compound  symmetry  case  functional  result
intermetallic RuSn₂  #140  magnesium at the tin position, 1/16 substitution  optB88-vdW  DOS within ~0.4 eV of EF 0.686 states/eV per atom
Hf₅Te₄ (hafnium telluride)  #87  rhenium at the hafnium position (12-fold site), 1/15 substitution  GGA-PBEsol  ΔE_sub 1.1 eV